{"compound": "CuGeF₆", "space_group": "No. 2", "method": "DFT-LDA", "largest spin moment on one atom [μB]": 0.739}
{"compound": "SnHfV₂S₈", "space_group": "No. 10", "method": "HSE03", "largest spin moment on one atom [μB]": 1.240}